First-principles data

Within PET-OMat-S (machine-learned potential), SrAg₂SnGe (#44) is found to have a formation energy from the elements of -0.33 eV atom⁻¹.

Within BEEF-vdW, MoTa₂W₃ (#10) is found to have a density of states within about 0.2 eV of the Fermi energy of 0.493 states/eV per atom.

Within HSE06, MgHfN₂ (#156) is found to have a lowest zone-center optical phonon frequency (negative if imaginary) of 146.2 cm-1.

Ti2MoAu (Fm-3m) was studied in PBEsol+DMFT, where its maximum dynamically screened moment of a d shell in the paramagnetic state equals 0.148 μ_B, its largest instantaneous d-shell moment m_inst equals 1.696 μ_B and its QP mass enhancement equals 1.138.